DFT results

Compound	Case	Theory	Remark	Result
amorphous In-Ga-Zn oxide (In:Ga:Zn = 2:1:1)	O atom (bonded to 2 In and 1 Ga; 2.51 Å from the defect) at an O vacancy holding two H (charge 0; as two H on metals; the missing O was bonded to 1 In, 2 Ga and 1 Zn; nearest metals Ga at 1.7 Å, Zn at 1.8 Å, In at 2.2 Å, Ga at 3.1 Å and In at 3.7 Å)	r2SCAN	such values missed their lab check; a learned potential made the glass; the sign means little, as η is near 1	oxygen-17 quadrupolar coupling C_Q -4.45 MHz; quadrupolar asymmetry parameter ηQ 0.98
amorphous In-Ga-Zn oxide (In:Ga:Zn = 1:3:2)	O atom (bonded to 1 In, 2 Ga and 1 Zn; 3.05 Å from the defect) at an O vacancy (charge 0; the missing O was bonded to 1 In and 2 Zn; nearest metals Zn at 1.8 Å, In at 1.8 Å, Zn at 1.8 Å, In at 3.4 Å and In at 3.4 Å)	HSE06 on r2SCAN geometries	such values missed their lab check; a learned potential made the glass	oxygen-17 quadrupolar coupling C_Q -1.14 MHz
amorphous indium gallium zinc oxide with an atomic ratio of In:Ga:Zn = 1:4:1	O atom (bonded to 1 In and 2 Ga; 3.04 Å from the defect) at interstitial H (charge -1; as a hydroxyl; nearest metals Ga at 2.5 Å, In at 2.7 Å, In at 2.8 Å, In at 3.2 Å and Ga at 3.2 Å)	r2SCAN	such values missed their lab check; a learned potential made the glass; metals trap two of the electrons, and in HSE06 such forms are almost never as stable as charge +1	oxygen-17 quadrupolar coupling C_Q 5.81 MHz; quadrupolar asymmetry parameter ηQ 0.33
amorphous Ga-Zn oxide (Ga:Zn = 1:1)	O atom (bonded to 1 Ga and 2 Zn; 2.89 Å from the defect) at an O vacancy (charge 0; the missing O was bonded to 2 Ga and 1 Zn; nearest metals Ga at 1.5 Å, Ga at 1.6 Å, Zn at 2.3 Å, Zn at 3.3 Å and Ga at 3.6 Å)	r2SCAN	such values missed their lab check; a learned potential made the glass	oxygen-17 quadrupolar coupling C_Q 5.88 MHz; quadrupolar asymmetry parameter ηQ 0.52
amorphous InGaZnO4 of low density (5.53 g/cm³)	O atom (bonded to 2 In and 2 Zn; 3.42 Å from the defect) at an O vacancy holding two H (charge 0; as two H on metals; the missing O was bonded to 3 In and 1 Ga; nearest metals Ga at 1.9 Å, In at 2.3 Å, In at 2.4 Å, In at 2.8 Å and Zn at 3.3 Å)	r2SCAN	such values missed their lab check; a learned potential made the glass; includes a lasting rearrangement of the glass	oxygen-17 quadrupolar coupling C_Q 2.66 MHz; quadrupolar asymmetry parameter ηQ 0.80
amorphous In-Zn oxide (In:Zn = 1:5)	O atom (bonded to 1 In and 3 Zn at 1.93 to 2.15 Å), defect-free, quenched sample 5	HSE06 on r2SCAN geometries	such values missed their lab check; a learned potential made the glass	oxygen-17 quadrupolar coupling C_Q -2.64 MHz
amorphous InZnO_x (In/Zn = 1/1)	O atom (bonded to 2 In and 1 Zn; 2.79 Å from the defect) at an O vacancy holding two H (charge 0; as two H on metals; the missing O was bonded to 3 In; nearest metals In at 1.9 Å, In at 2.3 Å, In at 2.4 Å, Zn at 3.2 Å and Zn at 3.3 Å)	HSE06 on r2SCAN geometries	such values missed their lab check; a learned potential made the glass; includes a lasting rearrangement of the glass	oxygen-17 quadrupolar coupling C_Q 5.49 MHz
amorphous indium gallium zinc oxide with an atomic ratio of In:Ga:Zn = 2:1:2	O atom (bonded to 2 In and 2 Ga at 1.83 to 2.58 Å), quenched structure 5, no defects	r2SCAN	such values missed their lab check; a learned potential made the glass	oxygen-17 quadrupolar coupling C_Q 4.33 MHz; quadrupolar asymmetry parameter ηQ 0.65
amorphous InGaO_x (In/Ga = 3/1)	O atom (bonded to 3 In and 1 Ga; 3.88 Å from the defect) at interstitial H (charge -1; as a hydroxyl; nearest metals Ga at 2.7 Å, Ga at 2.7 Å, In at 2.8 Å, In at 2.8 Å and Ga at 3.2 Å)	HSE06 on r2SCAN geometries	such values missed their lab check; a learned potential made the glass; metals trap two of the electrons, and in HSE06 such forms are almost never as stable as charge +1; includes a lasting rearrangement of the glass	oxygen-17 quadrupolar coupling C_Q 2.57 MHz
amorphous InZnO_x (In/Zn = 1/2)	O atom (bonded to 3 In and 1 Zn; 2.80 Å from the defect) at an O vacancy with two H 4.1 and 4.2 Å away (charge 0; as two H on metals; the missing O was bonded to 4 In; the metals nearest to the vacant site are In at 2.3 Å, In at 2.6 Å, In at 2.6 Å, In at 2.8 Å and Zn at 3.0 Å)	HSE06 on r2SCAN geometries	such values missed their lab check; a learned potential made the glass	oxygen-17 quadrupolar coupling C_Q 2.49 MHz
amorphous In-Ga oxide (In:Ga = 1:5)	O atom (bonded to 3 Ga; 2.52 Å from the defect) at interstitial H (charge +1; as a hydroxyl; nearest metals Ga at 2.3 Å, In at 2.4 Å, Ga at 2.5 Å, In at 2.7 Å and Ga at 2.8 Å)	LAK on r2SCAN geometries	such values missed their lab check; a learned potential made the glass	oxygen-17 quadrupolar coupling C_Q 4.26 MHz
amorphous InGaO_x (In/Ga = 1/2)	O atom (bonded to 1 In and 2 Ga; 3.57 Å from the defect) at interstitial H (charge -1; as H on metal; nearest metals Ga at 1.7 Å, In at 1.9 Å, Ga at 3.0 Å, Ga at 3.3 Å and In at 3.3 Å)	HSE06 on r2SCAN geometries	such values missed their lab check; a learned potential made the glass; usually not the lowest form at this charge	oxygen-17 quadrupolar coupling C_Q 5.22 MHz
amorphous indium gallium zinc oxide with an atomic ratio of In:Ga:Zn = 3:1:1	O atom (bonded to 3 In and 1 Zn; 3.78 Å from the defect) at interstitial H (charge -1; as a hydroxyl; nearest metals In at 2.4 Å, In at 2.7 Å, In at 2.7 Å, In at 3.0 Å and Ga at 3.2 Å)	LAK on r2SCAN geometries	such values missed their lab check; a learned potential made the glass; the structure isn't a minimum in HSE06; it may ionize in a larger cell; metals trap two of the electrons, and in HSE06 such forms are almost never as stable as charge +1	oxygen-17 quadrupolar coupling C_Q -2.50 MHz
amorphous indium gallium zinc oxide with an atomic ratio of In:Ga:Zn = 5:1:6	O atom (bonded to 2 In and 2 Zn; to 2 In and 1 Zn without the defect; 3.29 Å from the defect) at an O vacancy with one H 2.5 Å away (charge -1; as H on metal; the missing O was bonded to 3 In; the metals nearest to the vacant site are In at 1.9 Å, In at 2.2 Å, In at 2.4 Å, In at 2.5 Å and Ga at 3.6 Å)	LAK on r2SCAN geometries	such values missed their lab check; a learned potential made the glass; it may ionize in a larger cell; metals trap two of the electrons, and in HSE06 such forms are almost never as stable as charge +1; includes a lasting rearrangement of the glass	oxygen-17 quadrupolar coupling C_Q 3.50 MHz
amorphous indium gallium zinc oxide with an atomic ratio of In:Ga:Zn = 4:1:1	O atom (bonded to 2 In and 2 Ga; 2.66 Å from the defect) at interstitial H (charge -1; as a hydroxyl; nearest metals Zn at 2.4 Å, In at 2.6 Å, In at 2.7 Å, In at 3.0 Å and In at 3.3 Å)	r2SCAN	such values missed their lab check; a learned potential made the glass; metals trap two of the electrons, and in HSE06 such forms are almost never as stable as charge +1; includes a lasting rearrangement of the glass	oxygen-17 quadrupolar coupling C_Q 1.86 MHz; quadrupolar asymmetry parameter ηQ 0.53
amorphous indium gallium zinc oxide with an atomic ratio of In:Ga:Zn = 3:1:2	O atom (bonded to 3 In and 1 Zn; 2.92 Å from the defect) at an O vacancy holding two H (charge 0; as two H on metals; the missing O was bonded to 4 In; nearest metals In at 2.1 Å, In at 2.2 Å, In at 2.5 Å, In at 2.5 Å and Ga at 3.6 Å)	r2SCAN	such values missed their lab check; a learned potential made the glass; the sign means little, as η is near 1	oxygen-17 quadrupolar coupling C_Q -2.70 MHz; quadrupolar asymmetry parameter ηQ 0.98
amorphous indium gallium zinc oxide with an atomic ratio of In:Ga:Zn = 2:1:3	O atom (bonded to 1 In, 1 Ga and 1 Zn; 2.87 Å from the defect) at an O vacancy holding one H (charge +1; as H on metal; the missing O was bonded to 1 Ga and 2 Zn; nearest metals Ga at 1.8 Å, Zn at 1.9 Å, Zn at 2.1 Å, Zn at 2.9 Å and Ga at 3.3 Å)	LAK on r2SCAN geometries	such values missed their lab check; a learned potential made the glass	oxygen-17 quadrupolar coupling C_Q 3.81 MHz
amorphous indium gallium zinc oxide with an atomic ratio of In:Ga:Zn = 2:3:1	O atom (bonded to 1 In and 2 Ga at 1.83 to 2.40 Å), quenched structure 4, no defects	HSE06 on r2SCAN geometries	such values missed their lab check; a learned potential made the glass	oxygen-17 quadrupolar coupling C_Q 4.37 MHz
amorphous GaZnO_x (Ga/Zn = 2/1)	O atom (bonded to 3 Ga; 2.76 Å from the defect) at an O vacancy holding two H (charge +2; as one H on metal and a hydroxyl; the missing O was bonded to 2 Ga and 2 Zn; nearest metals Ga at 1.7 Å, Ga at 2.3 Å, Zn at 2.4 Å, Zn at 2.5 Å and Ga at 3.5 Å)	r2SCAN	such values missed their lab check; a learned potential made the glass	oxygen-17 quadrupolar coupling C_Q 2.59 MHz; quadrupolar asymmetry parameter ηQ 0.17
amorphous InGaO_x (In/Ga = 2/1)	O atom (bonded to 3 In at 2.03 to 2.10 Å), quenched structure 4, no defects	HSE06 on r2SCAN geometries	such values missed their lab check; a learned potential made the glass	oxygen-17 quadrupolar coupling C_Q 5.23 MHz
amorphous InZnO_x (In/Zn = 2/1)	O atom (bonded to 4 In; 2.95 Å from the defect) at an O vacancy with one H 3.1 Å away (charge -1; as H on metal; the missing O was bonded to 3 In; the metals nearest to the vacant site are In at 1.5 Å, In at 2.1 Å, In at 2.4 Å, Zn at 2.4 Å and In at 3.6 Å)	HSE06 on r2SCAN geometries	such values missed their lab check; a learned potential made the glass; it may ionize in a larger cell; metals trap two of the electrons, and in HSE06 such forms are almost never as stable as charge +1; includes a lasting rearrangement of the glass	oxygen-17 quadrupolar coupling C_Q -2.18 MHz
amorphous In-Zn oxide (In:Zn = 5:1)	O atom (bonded to 2 In and 2 Zn; 2.91 Å from the defect) at an O vacancy holding two H (charge 0; as two H on metals; the missing O was bonded to 2 In and 1 Zn; nearest metals Zn at 1.9 Å, In at 2.2 Å, In at 2.4 Å, Zn at 3.2 Å and In at 3.4 Å)	HSE06 on r2SCAN geometries	such values missed their lab check; a learned potential made the glass; the structure isn't a minimum in HSE06; the sign means little, as η is near 1	oxygen-17 quadrupolar coupling C_Q 3.52 MHz
amorphous indium gallium zinc oxide with an atomic ratio of In:Ga:Zn = 1:2:1	O atom (bonded to 1 In, 1 Ga and 2 Zn at 1.92 to 2.19 Å), quenched structure 5, no defects	r2SCAN	such values missed their lab check; a learned potential made the glass	oxygen-17 quadrupolar coupling C_Q 1.35 MHz; quadrupolar asymmetry parameter ηQ 0.55
amorphous indium gallium zinc oxide with an atomic ratio of In:Ga:Zn = 1:1:2	O atom (bonded to 1 Ga and 2 Zn at 1.82 to 1.89 Å) (the lower in coupling of 2 such), quenched structure 7, no defects	r2SCAN	such values missed their lab check; a learned potential made the glass	oxygen-17 quadrupolar coupling C_Q 3.87 MHz; quadrupolar asymmetry parameter ηQ 0.63